Relaxed structures from a DFT study of these cases:
- the reaction Hf* + F* + Htfac(g) → Hf(tfac)* + HF(g) (tfac = trifluoroacetylacetonate) at a top Hf atom (originally bonded to 6 F; already out on the surface, 6.3 Å from its lattice site) on fluorinated monoclinic HfO2(-111), with 18.3 F per nm²
- the reaction Hf(tfac)* + 3 F* → Hf vacancy + HfF3(tfac)(g) (tfac = trifluoroacetylacetonate) at a top Hf atom (originally bonded to 6 F; already out on the surface, 6.3 Å from its lattice site) on fluorinated monoclinic HfO2(-111), with 18.3 F per nm²
- the reaction Hf* + 4 F* → Hf vacancy + HfF4(g) at a top Hf atom (originally bonded to 6 F; already out on the surface, 6.3 Å from its lattice site) on fluorinated monoclinic HfO2(-111), with 18.3 F per nm²
- the reaction Hf* + 4 F* + Htfac(g) → Hf vacancy + HfF3(tfac)(g) + HF(g) (tfac = trifluoroacetylacetonate) at a top Hf atom (originally bonded to 6 F; already out on the surface, 6.3 Å from its lattice site) on fluorinated monoclinic HfO2(-111), with 18.3 F per nm²
- a top Hf atom (originally bonded to 6 F; already out on the surface, 6.3 Å from its lattice site) carrying 1 tfac (the surface has 1 F fewer; tfac = trifluoroacetylacetonate) on fluorinated monoclinic HfO2(-111), with 18.3 F per nm²

They can include metastable forms and reference structures, such as a clean host or a free molecule. Learned potentials proposed many of the starting structures, and made any amorphous part.

A slab (C5F50H4Hf36O50), relaxed in r2SCAN+rVV10 with the first 48 atoms held:
145
Lattice="11.8704 0 0 -4.9449 11.0328 0 0 0 30" pbc="T T F"
F 9.338 1.95 6.002
F 3.736 5.632 6
F -1.868 9.308 6
F 6.496 1.331 6.55
F 0.893 5.012 6.549
F 7.156 8.689 6.55
F 2.478 2.904 6.79
F 8.741 6.584 6.793
F 3.136 10.257 6.793
F -0.059 2.375 6.91
F 6.208 6.051 6.912
F 0.603 9.726 6.913
F 7.902 3.656 7.112
F 2.297 7.333 7.113
F -3.308 11.009 7.113
F 10.588 0.273 7.436
F 4.982 3.952 7.436
F -0.624 7.63 7.437
O 4.238 0.622 7.831
Hf 9.644 2.478 7.787
O -1.368 4.301 7.831
Hf 4.039 6.155 7.787
O 4.898 7.978 7.832
Hf -1.566 9.832 7.787
Hf 6.326 0.195 8.047
Hf 0.721 3.875 8.045
Hf 6.986 7.552 8.046
Hf 3.796 2.488 8.232
Hf -1.809 6.166 8.234
Hf 4.457 9.844 8.233
F 8.348 0.873 8.5
F 2.743 4.551 8.499
F -2.862 8.229 8.502
Hf 0.484 0.349 8.714
Hf 6.749 4.027 8.713
Hf 1.143 7.705 8.713
F 1.806 2.053 8.871
O 5.873 2.157 8.941
F 8.072 5.729 8.873
O 0.267 5.835 8.941
F 2.467 9.407 8.875
O 6.533 9.512 8.942
O -0.677 2.062 9.205
O 5.588 5.74 9.205
O -0.017 9.419 9.206
O 8.494 3.226 9.455
O 2.889 6.904 9.455
O -2.716 10.583 9.456
O 3.789 2.911 10.184
O -1.787 6.576 10.18
O 4.492 10.31 10.151
O 6.585 0.196 10.466
O 1.014 3.873 10.53
O 7.271 7.557 10.486
O 0.211 0.258 10.801
O 6.476 3.951 10.812
O 0.882 7.613 10.822
Hf 5.466 2.001 11.107
Hf -0.094 5.66 11.144
Hf 6.161 9.313 11.07
O 4.854 7.776 11.194
O 4.199 0.416 11.282
Hf -0.263 2.311 11.257
O -1.383 4.09 11.278
Hf 5.97 6.001 11.297
Hf 0.367 9.67 11.282
Hf 8.543 3.514 11.516
Hf 2.932 7.134 11.501
Hf -2.681 10.86 11.503
O 9.672 1.692 11.636
O 4.031 5.357 11.557
O -1.576 9.056 11.557
Hf 8.352 0.132 11.668
Hf -2.82 7.452 11.74
Hf 2.775 3.769 11.819
O 8.004 5.544 12.008
O 2.44 9.227 11.976
O 1.747 1.833 12.053
O 7.233 1.916 12.254
O -3.958 9.27 12.298
O 1.653 5.597 12.371
O 5.044 10.124 12.598
O 4.46 2.818 12.691
O -1.132 6.553 12.672
F -0.181 2.716 13.315
O 0.465 9.963 13.341
O 5.975 6.403 13.351
O 8.711 3.685 13.603
O 3.289 7.408 13.596
O -2.318 10.955 13.69
O 8.051 0.059 13.854
O -3.242 7.327 13.854
O 0.143 0.129 14.022
O 2.39 3.635 13.954
Hf 7.638 5.39 14.11
Hf 2.208 9.158 14.051
Hf 1.41 1.71 14.252
F 0.853 7.491 14.326
Hf 7.688 2.127 14.419
Hf -3.534 9.353 14.426
O 6.416 3.76 14.461
F 0.001 5.168 14.547
F 6.239 8.776 14.482
Hf 5.198 10.771 14.482
F 5.643 1.307 14.616
Hf 2.024 5.619 14.697
Hf -1.265 6.851 14.743
F 9.757 1.66 14.82
Hf 4.479 3.325 14.779
O 4.086 5.261 14.912
O -1.558 8.873 14.928
Hf 4.878 7.093 15.048
Hf -0.633 10.663 14.998
F 3.969 9.215 15.245
F 3.272 1.599 15.282
F 9.23 5.508 15.469
F 1.234 9.821 15.701
F 6.564 6.07 15.755
F 0.626 2.233 15.897
F 2.899 7.13 15.964
F -3.463 10.58 16.09
F 7.952 8.249 16.24
F 7.657 1.925 16.308
F 1.815 4.765 16.372
F 5.769 10.522 16.447
F -0.463 6.864 16.479
F 4.782 3.104 16.647
F 5.459 7.989 16.826
F -0.756 10.816 16.886
Hf 7.003 9.377 17.701
H 0.938 2.888 18.166
O 0.195 0.22 18.502
O -3.005 9.245 18.546
F -0.405 8.67 18.69
C 1.149 0.958 18.944
C -2.23 10.135 19.041
C 0.843 2.394 19.14
C 2.421 0.436 19.221
F 6.226 8.648 19.244
H -0.189 2.518 19.464
C -0.895 9.569 19.534
H 3.188 1.091 19.604
F 0.015 10.525 19.729
H 1.534 2.869 19.833
F -1.11 8.956 20.717

A slab (C5F50H4Hf36O50), relaxed in r2SCAN+rVV10 with the first 48 atoms held:
145
Lattice="11.8704 0 0 -4.9449 11.0328 0 0 0 30" pbc="T T F"
F 9.338 1.95 6.002
F 3.736 5.632 6
F -1.868 9.308 6
F 6.496 1.331 6.55
F 0.893 5.012 6.549
F 7.156 8.689 6.55
F 2.478 2.904 6.79
F 8.741 6.584 6.793
F 3.136 10.257 6.793
F -0.059 2.375 6.91
F 6.208 6.051 6.912
F 0.603 9.726 6.913
F 7.902 3.656 7.112
F 2.297 7.333 7.113
F -3.308 11.009 7.113
F 10.588 0.273 7.436
F 4.982 3.952 7.436
F -0.624 7.63 7.437
O 4.238 0.622 7.831
Hf 9.644 2.478 7.787
O -1.368 4.301 7.831
Hf 4.039 6.155 7.787
O 4.898 7.978 7.832
Hf -1.566 9.832 7.787
Hf 6.326 0.195 8.047
Hf 0.721 3.875 8.045
Hf 6.986 7.552 8.046
Hf 3.796 2.488 8.232
Hf -1.809 6.166 8.234
Hf 4.457 9.844 8.233
F 8.348 0.873 8.5
F 2.743 4.551 8.499
F -2.862 8.229 8.502
Hf 0.484 0.349 8.714
Hf 6.749 4.027 8.713
Hf 1.143 7.705 8.713
F 1.806 2.053 8.871
O 5.873 2.157 8.941
F 8.072 5.729 8.873
O 0.267 5.835 8.941
F 2.467 9.407 8.875
O 6.533 9.512 8.942
O -0.677 2.062 9.205
O 5.588 5.74 9.205
O -0.017 9.419 9.206
O 8.494 3.226 9.455
O 2.889 6.904 9.455
O -2.716 10.583 9.456
O 3.789 2.909 10.193
O -1.794 6.563 10.175
O 4.482 10.294 10.169
O 6.586 0.215 10.469
O 1.004 3.855 10.513
O 7.275 7.562 10.482
O 0.21 0.253 10.806
O 6.48 3.938 10.81
O 0.87 7.611 10.818
Hf 5.468 1.996 11.102
Hf -0.077 5.644 11.112
Hf 6.153 9.321 11.092
O 4.865 7.778 11.188
O 4.196 0.427 11.277
Hf -0.267 2.296 11.257
O -1.369 4.077 11.331
Hf 5.966 5.989 11.267
Hf 0.359 9.683 11.304
Hf 8.547 3.49 11.513
O 4.028 5.356 11.528
Hf 2.918 7.134 11.494
O -1.582 9.042 11.545
Hf -2.68 10.852 11.514
O 9.647 1.687 11.578
Hf 8.349 0.121 11.702
Hf -2.85 7.466 11.718
Hf 2.755 3.783 11.829
O 8.022 5.529 11.999
O 2.399 9.249 11.963
O 1.744 1.827 12.059
O 7.221 1.905 12.285
O 1.666 5.583 12.317
O -3.97 9.269 12.333
O -1.164 6.542 12.628
O 4.472 2.868 12.72
O 5.101 10.196 12.657
F -0.266 2.422 13.346
O 5.961 6.288 13.305
O 0.432 10.009 13.375
O 3.399 7.554 13.489
O 8.717 3.637 13.62
O -2.287 10.925 13.636
O 8.038 0.027 13.893
O -3.232 7.308 13.853
O 2.317 3.581 13.959
F 0.855 7.424 14.018
Hf 7.665 5.368 14.084
Hf 2.16 9.144 14.059
Hf 1.447 1.625 14.273
F -0.08 4.935 14.268
O -4.746 11.011 14.33
Hf 7.689 2.088 14.444
O 6.424 3.757 14.514
F 6.184 8.663 14.458
Hf -3.501 9.314 14.508
Hf -1.198 6.785 14.601
Hf 5.202 10.661 14.611
F 5.639 1.313 14.661
Hf 4.481 3.316 14.737
O 3.954 5.229 14.85
Hf 1.797 5.452 14.902
Hf 4.786 7.028 14.86
F 9.732 1.549 14.958
O -1.481 8.73 14.994
Hf -0.685 10.615 15.142
F 3.332 1.673 15.309
F 3.893 9.196 15.327
F 9.31 5.501 15.437
F 6.621 6.177 15.66
F 1.13 9.594 15.735
F 2.684 7.105 15.802
F 0.668 2.188 15.9
F -2.734 10.629 15.967
F 0.14 6.447 16.094
F 7.8 8.484 16.317
F 7.62 1.972 16.352
F 1.886 4.486 16.508
F 5.822 10.204 16.601
O 4.846 3.506 16.812
F 5.05 7.625 16.793
F 4.586 0.116 16.932
H 7.258 3.659 17.645
C 5.239 4.349 17.683
H 3.634 5.748 17.772
C 6.632 4.49 17.947
F -2.498 6.621 18.002
Hf 6.453 8.703 17.993
F 9.355 4.457 18.166
C 4.204 5.098 18.439
C 7.269 5.62 18.394
C 8.787 5.574 18.617
O 6.781 6.793 18.627
H 3.484 4.371 18.822
F -4.025 9.633 18.857
H 4.625 5.689 19.247
F 5.041 9.145 19.16
F 9.046 5.682 19.925

A slab (C5F50H4Hf36O50), relaxed in r2SCAN+rVV10 with the first 48 atoms held:
145
Lattice="11.8704 0 0 -4.9449 11.0328 0 0 0 30" pbc="T T F"
F 9.338 1.95 6.002
F 3.736 5.632 6
F -1.868 9.308 6
F 6.496 1.331 6.55
F 0.893 5.012 6.549
F 7.156 8.689 6.55
F 2.478 2.904 6.79
F 8.741 6.584 6.793
F 3.136 10.257 6.793
F -0.059 2.375 6.91
F 6.208 6.051 6.912
F 0.603 9.726 6.913
F 7.902 3.656 7.112
F 2.297 7.333 7.113
F -3.308 11.009 7.113
F 10.588 0.273 7.436
F 4.982 3.952 7.436
F -0.624 7.63 7.437
O 4.238 0.622 7.831
Hf 9.644 2.478 7.787
O -1.368 4.301 7.831
Hf 4.039 6.155 7.787
O 4.898 7.978 7.832
Hf -1.566 9.832 7.787
Hf 6.326 0.195 8.047
Hf 0.721 3.875 8.045
Hf 6.986 7.552 8.046
Hf 3.796 2.488 8.232
Hf -1.809 6.166 8.234
Hf 4.457 9.844 8.233
F 8.348 0.873 8.5
F 2.743 4.551 8.499
F -2.862 8.229 8.502
Hf 0.484 0.349 8.714
Hf 6.749 4.027 8.713
Hf 1.143 7.705 8.713
F 1.806 2.053 8.871
O 5.873 2.157 8.941
F 8.072 5.729 8.873
O 0.267 5.835 8.941
F 2.467 9.407 8.875
O 6.533 9.512 8.942
O -0.677 2.062 9.205
O 5.588 5.74 9.205
O -0.017 9.419 9.206
O 8.494 3.226 9.455
O 2.889 6.904 9.455
O -2.716 10.583 9.456
O 3.787 2.896 10.177
O -1.813 6.576 10.177
O 4.481 10.278 10.175
O 6.598 0.196 10.464
O 0.966 3.811 10.468
O 7.286 7.561 10.511
O 0.226 0.261 10.81
O 6.487 3.934 10.806
O 0.853 7.637 10.807
Hf 5.5 1.966 11.047
Hf -0.1 5.642 11.086
Hf 6.158 9.32 11.103
Hf -0.296 2.291 11.249
O 4.889 7.765 11.235
O 4.2 0.432 11.277
O -1.387 4.071 11.337
Hf 5.966 5.984 11.297
Hf 0.367 9.67 11.312
Hf 8.53 3.493 11.53
O 4.039 5.349 11.513
Hf 2.912 7.131 11.507
Hf -2.669 10.836 11.513
O 9.63 1.688 11.576
O -1.583 9.042 11.567
Hf 8.36 0.101 11.725
Hf 2.723 3.832 11.757
Hf -2.857 7.46 11.755
O 7.999 5.536 12.044
O 2.413 9.223 11.984
O 1.744 1.835 12.104
O 1.656 5.589 12.117
O 7.208 1.888 12.297
O -3.967 9.285 12.367
O 4.519 2.919 12.616
O -1.18 6.502 12.641
O 5.129 10.217 12.647
F -0.269 2.449 13.352
O 5.882 6.116 13.393
O 0.444 10.027 13.371
O 3.427 7.479 13.527
O 8.681 3.628 13.632
O -2.271 10.971 13.649
O 2.428 3.653 13.887
O -3.236 7.304 13.893
O 3.101 11.023 13.903
F 0.797 7.498 13.996
Hf 2.16 9.063 14.071
Hf 1.458 1.655 14.197
Hf 7.672 5.364 14.155
F 0.1 4.975 14.273
O 0.207 0.055 14.429
F 6.135 8.631 14.434
Hf 7.708 2.042 14.471
Hf 4.528 3.257 14.517
F 5.599 1.32 14.575
Hf -1.108 6.766 14.603
Hf -3.524 9.313 14.569
Hf 5.172 10.615 14.639
O 6.451 3.708 14.698
F 9.743 1.543 14.931
Hf 4.734 6.899 14.985
O -1.491 8.714 15.025
Hf -0.666 10.585 15.115
F 3.334 1.785 15.337
O 3.987 5.035 15.271
F 3.824 9.135 15.345
F 9.405 5.47 15.42
Hf 1.799 5.034 15.489
F 0.928 2.875 15.712
F 6.653 6.154 15.739
F 1.104 9.54 15.738
F 2.618 6.929 15.809
F -2.668 10.68 15.976
F 0.2 6.304 16.174
F 7.574 1.766 16.345
F 7.701 8.655 16.34
F 5.677 10.275 16.549
F 5.119 7.707 16.808
F 4.674 0.231 16.856
F 2.084 4.484 17.252
F -1.76 6.436 17.981
H 1.738 1.769 18.109
Hf 6.315 8.852 18.193
O -4.319 10.552 18.548
H 3.343 1.298 18.756
F -0.259 7.747 18.842
O 8.134 7.995 18.834
C -3.09 10.783 18.764
C 2.267 1.178 18.857
C -2.545 8.435 18.912
C -2.142 9.749 18.921
C -1.515 7.31 18.984
H -1.097 9.995 19.024
F 5.048 9.931 19.093
F 5.731 7.404 19.275
H 1.957 1.561 19.834
F -1.601 6.64 20.133
